DFT results

TASK on r2SCAN+rVV10 geometries run on (001)-oriented tetragonal P4mm PbTiO₃ sandwiched between SrO-terminated SrRuO₃(001) (bottom) and Au(001) (top), with the electrodes shorted, film of 17 cation planes, TiO₂-terminated on both sides, cubic SrRuO₃ perovskite and fcc gold adopting the film's in-plane lattice, abrupt single-domain model, polarized away from the top interface by spontaneous reversal from the opposite polarity (remark: the same calculation in HSE06 missed its lab check; the top electrode is strained by up to 5.7%; sensitive to the k-mesh; carriers spilled into the film in r2SCAN+rVV10, so barriers and fields reflect a pinned band edge, not the interface) finished: φBn at the interface where P points from the electrode into the film = 1.15 eV, electron Schottky barrier height with polarization pointing toward the interface = -0.29 eV, hole Schottky barrier height with polarization pointing away from the interface = 1.32 eV, Schottky barrier for holes ΦBp (P toward the contact) = 2.77 eV
spin-polarized r2SCAN+rVV10 on geometries relaxed without spin run on orthorhombic (Pca2_1) Hf₀.₅Zr₀.₅O₂(001) ferroelectric capacitor with N-terminated HfN(111) electrodes at zero bias, NaCl-type HfN strained onto a cation-ordered film of 8 cation planes, sharp-interface monodomain model, polarization relative to the cubic CaF₂-type structure (remark: the same calculation in HSE06 missed its lab check; the electrode is strained by up to 5.3%; an electrode reconstructed; sensitive to spin) finished: φBn at the interface where P points from the electrode into the film = 1.37 eV, electron Schottky barrier height with polarization pointing toward the interface = 0.69 eV, hole Schottky barrier height with polarization pointing away from the interface = 3.20 eV, Schottky barrier for holes ΦBp (P toward the contact) = 3.88 eV
HSE06 band edges on the r2SCAN+rVV10 line-up run on short-circuited LaNiO₃(001)/Hf₀.₅Zr₀.₅O₂(001)/LaNiO₃(001) capacitor with a polar Pca2_1 film and NiO₂-terminated electrodes, 8 cation planes thick, ordered alloy, cubic perovskite LaNiO3 strained to fit the film, abrupt single-domain model, polarization counted from cubic fluorite (remark: this method missed its lab check; the electrode is strained by up to 6.2%; an electrode reconstructed; a band edge is near the Fermi level in r2SCAN+rVV10, so carriers may spill into the film) finished: φBn at the interface where P points from the electrode into the film = 4.94 eV, electron Schottky barrier height with polarization pointing toward the interface = 4.76 eV, hole Schottky barrier height with polarization pointing away from the interface = 0.83 eV, Schottky barrier for holes ΦBp (P toward the contact) = 1.00 eV
PBEsol with a finer k-mesh on r2SCAN+rVV10 geometries run on short-circuited metal-ferroelectric-metal capacitor with (001)-oriented Pca21 Hf₀.₅Zr₀.₅O₂ and RuAl(110) electrodes, 8 cation planes, ordered alloy, CsCl-type RuAl matched to film, abrupt, single domain, P from cubic fluorite, N added at 1/2 per outermost cation at the top interface, polarized toward the top interface (remark: the same calculation in HSE06 missed its lab check) finished: φBn at the interface where P points from the electrode into the film = 1.37 eV, electron Schottky barrier height with polarization pointing toward the interface = 1.19 eV, hole Schottky barrier height with polarization pointing away from the interface = 2.68 eV, Schottky barrier for holes ΦBp (P toward the contact) = 2.86 eV
LDA on r2SCAN+rVV10 geometries run on short-circuited W(110)/HfO₂(001)/W(110) capacitor with a polar Pca2_1 film, 8 cation planes thick, bcc W strained to fit the film, abrupt single-domain model, polarization counted from cubic fluorite, with 1/2 O removed and 1/2 N added for each outermost cation at its top interface, polarized away from the top interface (remark: the same calculation in HSE06 missed its lab check) finished: φBn at the interface where P points from the electrode into the film = 1.44 eV, electron Schottky barrier height with polarization pointing toward the interface = 1.96 eV, hole Schottky barrier height with polarization pointing away from the interface = 2.88 eV, Schottky barrier for holes ΦBp (P toward the contact) = 2.37 eV
TASK on r2SCAN+rVV10 geometries run on (001)-oriented tetragonal P4mm BaTiO₃ sandwiched between SrO-terminated SrRuO₃(001) (bottom) and Pt(001) (top), with the electrodes shorted, 17 cation planes with TiO₂ terminal layers, cubic perovskite SrRuO₃ plus fcc Pt taking the film's in-plane lattice constant, abrupt single-domain, negative polarization bound charge at the top interface (remark: the same calculation in HSE06 missed its lab check; sensitive to spin; a band edge is near the Fermi level in r2SCAN+rVV10, so carriers may spill into the film) finished: φBn at the interface where P points from the electrode into the film = 0.53 eV, electron Schottky barrier height with polarization pointing toward the interface = 0.29 eV, hole Schottky barrier height with polarization pointing away from the interface = 2.09 eV, Schottky barrier for holes ΦBp (P toward the contact) = 2.33 eV
PBEsol on r2SCAN+rVV10 geometries run on shorted thin-film capacitor of wurtzite-structured Al₀.₈₆Sc₀.₁₄N(0001) with N-terminated NbN(111) as top and bottom electrodes, thickness: 8 cation planes, alloy ordering: zigzag chains of the minority cation, electrodes: B1 NbN strained to the film, domain state: single (remark: the same calculation in HSE06 missed its lab check; an electrode reconstructed; an interface reacted) finished: φBn at the interface where P points from the electrode into the film = 2.72 eV, electron Schottky barrier height with polarization pointing toward the interface = 2.17 eV, hole Schottky barrier height with polarization pointing away from the interface = 0.41 eV, Schottky barrier for holes ΦBp (P toward the contact) = 0.96 eV
HSE06 band edges on the r2SCAN+rVV10 line-up run on T-phase (P4mm) PbTiO₃ (001) layer between two grounded Ir (001) contacts, 16 cation planes, TiO₂/PbO terminated (bottom/top), fcc Ir electrodes strained to the film, abrupt monodomain model, P pointing away from the top interface (remark: this method missed its lab check; carriers spilled into the film in r2SCAN+rVV10, so barriers and fields reflect a pinned band edge, not the interface) finished: φBn at the interface where P points from the electrode into the film = 1.19 eV, electron Schottky barrier height with polarization pointing toward the interface = -0.02 eV, hole Schottky barrier height with polarization pointing away from the interface = 1.69 eV, Schottky barrier for holes ΦBp (P toward the contact) = 2.90 eV
LDA on r2SCAN+rVV10 geometries run on shorted thin-film capacitor of wurtzite-structured Al₀.₆₇Sc₀.₃₃N(0001) with Ti-terminated TiN(111) as top and bottom electrodes, 8 cation planes thick, ordered alloy with zigzag chains of the rarer cation, rock-salt TiN strained to fit the film, abrupt single-domain model, with Sc in place of all the outermost cations at its top interface, polarized away from the top interface (remark: the same calculation in HSE06 missed its lab check; the electrode is strained by up to 5.6%; carriers spilled into the film in r2SCAN+rVV10, so barriers and fields reflect a pinned band edge, not the interface) finished: φBn at the interface where P points from the electrode into the film = -0.59 eV, electron Schottky barrier height with polarization pointing toward the interface = 1.58 eV, hole Schottky barrier height with polarization pointing away from the interface = 3.61 eV, Schottky barrier for holes ΦBp (P toward the contact) = 1.44 eV
HSE06 band edges on the r2SCAN+rVV10 line-up run on short-circuited Mo(110)/Hf₀.₅Zr₀.₅O₂(001)/Mo(110) capacitor with a polar Pca2_1 film, film of 8 cation layers, cation-ordered alloy, lattice-matched bcc Mo, sharp interfaces and one domain, cubic fluorite as the P = 0 reference, first metal plane of the top electrode made of W, P up, toward the top interface (remark: this method missed its lab check) finished: φBn at the interface where P points from the electrode into the film = 2.00 eV, electron Schottky barrier height with polarization pointing toward the interface = 2.43 eV, hole Schottky barrier height with polarization pointing away from the interface = 3.78 eV, Schottky barrier for holes ΦBp (P toward the contact) = 3.35 eV
HSE06 band edges on the r2SCAN+rVV10 line-up run on short-circuited Ru(0001)/wurtzite Al₀.₆₇Sc₀.₃₃N(0001)/Ru(0001) capacitor, 8 cation planes thick, ordered alloy with zigzag chains of the rarer cation, hcp Ru strained to fit the film, abrupt single-domain model, with 1/3 N removed for each outermost cation at its top interface, polarized toward the top interface (remark: this method missed its lab check) finished: φBn at the interface where P points from the electrode into the film = 1.71 eV, electron Schottky barrier height with polarization pointing toward the interface = 1.18 eV, hole Schottky barrier height with polarization pointing away from the interface = 2.40 eV, Schottky barrier for holes ΦBp (P toward the contact) = 2.93 eV
PBEsol with a finer k-mesh on r2SCAN+rVV10 geometries run on short-circuited bottom SrRuO₃(001) (SrO-terminated) / tetragonal P4mm PbTiO₃(001) / top SrMoO₃(001) (SrO-terminated) capacitor, 17 cation planes thick, ending in TiO2, cubic perovskite SrRuO3 and cubic perovskite SrMoO3 strained to fit the film, abrupt single-domain model, polarized away from the top interface (remark: the same calculation in HSE06 missed its lab check; carriers spilled into the film in r2SCAN+rVV10, so barriers and fields reflect a pinned band edge, not the interface) finished: φBn at the interface where P points from the electrode into the film = 0.64 eV, electron Schottky barrier height with polarization pointing toward the interface = -0.29 eV, hole Schottky barrier height with polarization pointing away from the interface = 0.99 eV, Schottky barrier for holes ΦBp (P toward the contact) = 1.93 eV
spin-polarized r2SCAN+rVV10 on geometries relaxed without spin run on short-circuited WN/wz-Al₀.₈₆B₀.₁₄N/WN heterostructure (N-terminated electrodes, all layers (0001)-oriented), single-domain ordered alloy film of 8 cation planes, less abundant cation in zigzag chains, atomically sharp contacts to NiAs-type WN strained to the film (remark: the same calculation in HSE06 missed its lab check; the electrode is strained by up to 5.5%; an electrode reconstructed) finished: φBn at the interface where P points from the electrode into the film = 4.21 eV, electron Schottky barrier height with polarization pointing toward the interface = 4.77 eV, hole Schottky barrier height with polarization pointing away from the interface = 0.94 eV, Schottky barrier for holes ΦBp (P toward the contact) = 0.38 eV
PBEsol on r2SCAN+rVV10 geometries run on tetragonal P4mm PbZr₀.₅Ti₀.₅O₃(001) slab between two Co-terminated CoAl(001) contacts held at the same potential, 16 cation planes thick, ending in (Zr,Ti)O2 below and PbO above, ordered alloy, CsCl-type CoAl strained to fit the film, abrupt single-domain model, polarized toward the top interface (remark: the same calculation in HSE06 missed its lab check; sensitive to spin) finished: φBn at the interface where P points from the electrode into the film = 1.14 eV, electron Schottky barrier height with polarization pointing toward the interface = 0.30 eV, hole Schottky barrier height with polarization pointing away from the interface = 1.27 eV, Schottky barrier for holes ΦBp (P toward the contact) = 2.11 eV
r2SCAN+rVV10 run on (001)-oriented SrNbO₃/P4mm-KNbO₃/SrNbO₃ heterostructure with SrO-terminated electrodes under short-circuit boundary conditions, 17 cation planes thick, ending in NbO2, cubic perovskite SrNbO3 strained to fit the film, started as one domain, polarity named as it started (remark: the same calculation in HSE06 missed its lab check; the film split into two opposed domains, so its polarization and field are only means; sensitive to the k-mesh; carriers spilled into the film in r2SCAN+rVV10, so barriers and fields reflect a pinned band edge, not the interface; rough, as the potential in the film isn't linear) finished: φBn at the interface where P points from the electrode into the film = -0.48 eV, electron Schottky barrier height with polarization pointing toward the interface = -0.38 eV, hole Schottky barrier height with polarization pointing away from the interface = 2.44 eV, Schottky barrier for holes ΦBp (P toward the contact) = 2.34 eV
PBEsol on r2SCAN+rVV10 geometries run on shorted MIM capacitor with a wurtzite Al₀.₈₆B₀.₁₄N(0001) dielectric and Al(111) electrodes, single-domain ordered-alloy slab with 8 cation planes, minority cations forming zigzag chains, fcc aluminum strained to fit the slab, atomically abrupt interfaces (remark: the same calculation in HSE06 missed its lab check; the electrode is strained by up to 5.2%; an electrode reconstructed) finished: φBn at the interface where P points from the electrode into the film = 2.25 eV, electron Schottky barrier height with polarization pointing toward the interface = 2.28 eV, hole Schottky barrier height with polarization pointing away from the interface = 2.21 eV, Schottky barrier for holes ΦBp (P toward the contact) = 2.18 eV